Calculated properties

With rev-vdW-DF2//r²SCAN+rVV10, we obtain for a neutral Se atom on Ge's site in clean germanium (111) surface with a 2×2 array of adatoms (1.66 nm² simulation cell) (remark: r2SCAN+rVV10 missed its lab check; the dopant has lost some of that site's bonds) a ΔE<sub>seg</sub>(6→adatom), negative = favourable of -1.61 eV and a segregation energy from the sixth atomic layer to the second atomic layer, negative if favourable of -1.37 eV.